DFT results

| compound | space group | theory | remark | formation energy [eV/atom] |
|---|---|---|---|---|
| B₃N₂P | P3m1, #156 | hybrid DFT (HSE06) | doubtful: it includes the strain energy of another functional's geometry | -0.53 |